a 2-atom Rh cluster on α-cristobalite SiO2(101) with 4.9 Si-CH3 per nm², lowest flat-lying form
functional: r2SCAN+rVV10
shortest Rh-Rh distance within the cluster: 2.43 Å
shortest distance to a surface H atom: 1.72 Å
net Bader charge on the cluster: 0.12 e
net Hirshfeld spin moment on the cluster: 1.9 μB
adhesion energy against the free cluster frozen in this shape (positive if bound): 1.56 eV

non-crystalline InGaZnO4 formed by cooling at 3 kelvin per picosecond, O atom (bonded to 1 In, 2 Ga and 1 Zn at 1.86 to 2.23 Å), defect-free, quenched sample 7
functional: r2SCAN with semicore states
remark: such values missed their lab check; a learned potential made the glass; the sign means little, as η is near 1
quadrupole coupling C_Q of ¹⁷O: 3.13 MHz

Ru(CH3) on Ru(0001)
functional: rev-vdW-DF2
remark: this method missed its lab check
formation energy (against Ru(s), CH4(g) and H2(g)): 1.41 eV

unsupported r-HfO2(111) film (R3, 8 cation layers), indexed on a 5.1 × 5.1 × 5.1 Å cell, bare, faces named by its polarization as cut
functional: LDA on r2SCAN+rVV10 geometries
remark: not checked against measurements
energy of the crystal that it was cut from relative to the bulk monoclinic (P21/c) phase: 182.9 meV per cation